Calculated properties

compound; space group; theory; result
Co5Fe2Ge; Pbam; r2SCAN + SOC; "orbital moments (spins along b, Fe) 0.051 μB; orbital moments (spins along c, Fe) 0.049 μB"
MnSrCsBr5; C2/c; r2SCAN + SOC; "orbital moments (spins along [1 0 0.22], Mn) 0.014 μB; orbital moments (spins along b, Mn) 0.013 μB"
Al2Co2LaB; P4/mmm; r2SCAN + SOC; "orbital moments (spins along c, La) -0.003 μB; orbital moments (spins along a, La) 0.005 μB"
GaPt6Mo; P4/mmm; r2SCAN + SOC; "orbital moments (spins along c, Mo) 0.015 μB; orbital moments (spins along [110], Mo) 0.029 μB"
stannite Cu2MnSnSe4; I-42m; r2SCAN + SOC; "orbital moments (spins along [0 0.05 1], Mn) 0.013 μB; orbital moments (spins along a, Mn) 0.011 μB"
FeCr2N; Cmcm; r2SCAN + SOC; "orbital moments (spins along b, Fe) 0.059 μB; orbital moments (spins along a, Cr) -0.018 μB; orbital moments (spins along a, Fe) 0.054 μB"
Ga3VTi2; Immm; r2SCAN + SOC; "orbital moments (spins along [0 1 −2], Ti) -0.007 μB; orbital moments (spins along [0 1 −2], V) -0.019 μB; orbital moments (spins along [0 1 0.04], Ti) -0.005 μB; orbital moments (spins along [0 1 0.04], V) -0.012 μB"
HfCrAl; Imma; r2SCAN + SOC; "orbital moments (spins along [0 1 0.02], Cr) -0.054 μB; orbital moments (spins along [0 −0.03 1], Cr) -0.054 μB"
Zr2FeNiIr2Al2; P-4m2; r2SCAN + SOC; "orbital moments (spins along c, Fe) 0.043 μB; orbital moments (spins along a, Fe) 0.044 μB"
Mo2CrRh9; P4/mmm; r2SCAN + SOC; "orbital moments (spins along c, Cr) 0.010 μB; orbital moments (spins along a, Cr) 0.001 μB"
CrAlS3; Cmc21; r2SCAN + SOC; "orbital moments (spins along a, Cr) -0.016 μB; orbital moments (spins along b, Cr) -0.016 μB"
Rh6Fe5Mn; Cmmm; r2SCAN + SOC; "orbital moments (spins along b, Mn) 0.016 μB; orbital moments (spins along c, Mn) 0.017 μB"
Cr2LuSi2; I4/mmm; r2SCAN + SOC; "orbital moments (spins along c, Cr) -0.016 μB; orbital moments (spins along a, Cr) -0.016 μB"
MgCoIn2; Imm2; r2SCAN + SOC; orbital moments (spins along [0 1 0.07], Co) 0.086 μB
Mn2ZnK3F9; P-3m1; r2SCAN + SOC; "orbital moments (spins along c, Mn) 0.002 μB; orbital moments (spins along a, Mn) 0.002 μB"
CoFeScB2; I-4m2; r2SCAN + SOC; orbital moments (spins along c, Fe) 0.037 μB
Fe10YLa; Pmmm; r2SCAN + SOC; "orbital moments (spins along c, La) -0.018 μB; orbital moments (spins along c, Y) -0.007 μB; orbital moments (spins along b, La) -0.018 μB; orbital moments (spins along b, Y) -0.008 μB"
Cr2La2Ge2N; C2/m; r2SCAN + SOC; orbital moments (spins along [−0.30 0 1], Cr) -0.024 μB
CoFeLaSi2; I-4m2; r2SCAN + SOC; "orbital moments (spins along c, Fe) 0.039 μB; orbital moments (spins along a, Fe) 0.059 μB; orbital moments (spins along a, Co) 0.046 μB"
InNbFe2; P4/mmm; r2SCAN + SOC; orbital moments (spins along c, Fe) 0.057 μB
iron arsenic sulfide; Pmn21; r2SCAN + SOC; "orbital moments (spins along a, Fe) 0.019 μB; orbital moments (spins along a, As) -0.001 μB; orbital moments (spins along c, Fe) 0.019 μB; orbital moments (spins along c, As) 0.002 μB"
Ga2PtIrCo2Mn2; P-4m2; r2SCAN + SOC; "orbital moments (spins along c, Mn) 0.042 μB; orbital moments (spins along c, Ir) -0.058 μB; orbital moments (spins along c, Pt) 0.013 μB; orbital moments (spins along a, Mn) 0.044 μB; orbital moments (spins along a, Ir) -0.076 μB; orbital moments (spins along a, Pt) 0.014 μB"
LuCr4Al8; I4/mmm; r2SCAN + SOC; "orbital moments (spins along c, Cr) -0.002 μB; orbital moments (spins along a, Cr) -0.009 μB"
Al4Fe5; I4/mmm; r2SCAN + SOC; "orbital moments (spins along c, Al) -0.002 μB; orbital moments (spins along a, Al) -0.001 μB"